C2I4O2Pt2 [C2/c, no. 15], at 2 GPa by HSE06+D3(BJ) → calculated band gap 2.37 eV
HfTiAu8Zn6 [Cmmm, no. 65], +1.2% uniaxial strain along [100] by DFT (r2SCAN) → DOS within ~0.4 eV of E_F 0.420 states/eV per atom, strain energy per atom 0.437 meV per atom, σ_uniaxial (tensile > 0) 0.713 GPa